First-principles data

formula & space group & system & theory & remark & result & lab value \\
\hline
wolframite-type InVO4 & P2/c & P substituting for O (2-fold site), 12.5% P & PBEsol+DMFT & - & max. long-lived d moment (PM state) 1.050 Bohr magnetons; max. d-shell μ_inst 1.681 Bohr magnetons & - \\
orthorhombic beryllium silicon nitride & Pna2_1, #33 & (100) surface, 10.0 Å film & WC & - & electron affinity 3.17 eV & - \\
rhombohedral Cd4MgSe2Te3 & R3m, #160 & (11-20) surface, 4.5 Å film & DFT (PBEsol) & - & surface energy γ 0.25 J/m^2 & - \\
ZnRhSr & - & (100) film, about 9 Å thick (on the ordered crystal's own axes), with Ru for the outermost Rh & HSE06 hybrid DFT & - & density of states N(E) averaged over approximately EF ± 0.2 eV 0.347 states/eV per atom; spin polarisation near the Fermi level 42.23 %; max. atomic spin moment ms 1.070 Bohr magnetons & - \\
orthorhombic PbBrI & Pnma, #62 & (001) surface, 10.6 Å film & r2SCAN meta-GGA & doubtful: the cell's symmetry or starting geometry may have kept it from a lower structure & surface energy γ 0.24 J/m^2 & - \\
Fe6MgGe4 & - & (0001) film, about 13 Å thick (on the ordered crystal's own axes), with Pb for the outermost Ge & DFT (PBEsol) & - & magnetic moment 0.90 μB/atom & - \\
tetragonal AlGa3Ba & I4mm, #107 & (100) surface, 9.1 Å film & WC & doubtful: it includes the strain energy of another functional's geometry & surface energy γ 0.81 J/m^2 & - \\
Nb2Mo2S3Se5 & Cm & P substituting for Se (site 1 of 5), 1 in 15 & r²SCAN+D3(BJ) & - & unit-cell edge length a 15.81 Å; length of lattice vector b 3.335 Å; c-axis length 11.54 Å; mean dopant–neighbour distance over the 3 closest atoms 2.417 Å; change in cell volume per atom -0.542 % & - \\
Cu2Au8Mn & - & (110) film, about 8 Å thick (on the ordered crystal's own axes), with Ag for the outermost Au & WC & - & vacuum work function 4.46 eV & - \\
Sr4RuGaO8 & Cmmm & - & vdW-DF & not the ground state; doubtful: it includes the strain energy of another functional's geometry & ΔHf -2.53 eV/atom & - \\
Y5Si3 & P63/mcm & La substituting for Y (8-fold site), 1 in 20 & WC & doubtful: it includes the strain energy of another functional's geometry & energy of substitution 0.67 eV & - \\
triclinic Zn2Hg5Se7 & P1, #1 & S_{Se} (site 2 of 4), 1 in 14 & HSE06 hybrid DFT & - & energy of substitution 0.11 eV & - \\
monoclinic CoIr3Ru & C2/m, #12 & - & r2SCAN meta-GGA & - & magnetic moment 0.47 μB/atom & - \\
trigonal Ni3PtRu3Ge4 & P3m1, #156 & neutral Pt_{Ni} (site 2 of 3), 33-atom cell, from the pure elements & r2SCAN meta-GGA & - & formation enthalpy 0.29 eV & - \\
cubic BiSnIn & F-43m, #216 & - & r2SCAN meta-GGA & - & density of states N(E) averaged over approximately EF ± 0.2 eV 0.373 states/eV per atom; ⟨vF⟩ 6.985 10⁵ m/s & - \\
Y5NiAu4 & P4/mmm & (110) surface, 7.5 Å film & DFT-LDA & - & calculated electronic band gap 0.00 eV & - \\
trigonal CuPt3Sc3Ge2 & P31m, #157 & - & vdW-DF3-opt1 & - & density of states N(E) averaged over approximately EF ± 0.4 eV 0.536 states/eV per atom & - \\
Hf2TiSnS8 & P3m1 & neutral S vacancy (site 4 of 8), 36-atom cell, from the pure elements & r²SCAN+rVV10 & - & formation enthalpy 1.87 eV & - \\
CdS & R3m & (11-20) surface, 6.2 Å film & HSE06 hybrid DFT & - & electron affinity 3.71 eV & CdS (P63mc): electron affinity 4.5 eV \\
Ag2In4BiSbTe4 & C222 & - & DFT (PBEsol) & - & ΔHf -0.14 eV/atom & - \\
trigonal Sn8Cu5Au3 & P3m1, #156 & - & r2SCAN meta-GGA & - & unit-cell edge length a 4.224 Å; c-axis length 20.90 Å & - \\
orthorhombic ordered Cd0.2Hg0.8Te & Imm2, #44 & - & Stillinger-Weber (force field) & - & GH 15.43 GPa; E_Hill 41.28 GPa; VRH Poisson's ratio 0.338; polycrystalline longitudinal elastic wave velocity vl 2.870 km/s; polycrystalline transverse sound velocity 1.421 km/s; elastic-constant Debye temperature TD 147.0 K & Cd0.2Hg0.8Te (alloy, F-43m): Young's modulus 48.1 GPa (single crystal, (111) face, Bridgman-grown) \\
tetragonal Cu4AuSc5 & P4/mmm, #123 & - & r²SCAN+D3(BJ) & - & ΔHf -0.40 eV/atom & - \\
triclinic W3Li4Na2O12 & P-1, #2 & - & PBE0 & doubtful: it includes the strain energy of another functional's geometry & mixing enthalpy with respect to R-3 Li2WO4 and R-3 Na2WO4 11.87 meV/atom & - \\